Computed values

| compound | functional | remark | result |
|---|---|---|---|
| monolayer ZrSe2 on Ca2N | r2SCAN+rVV10 with HSE06 band edges | this method failed a lab check: a barrier's change between two contacts, against spectra | n-type Schottky barrier height 0.143 eV; p-type Schottky barrier height 0.900 eV |
| Ir/Ge(110) metal-semiconductor junction | r2SCAN | - | interfacial energy γ 0.449 J m-2 |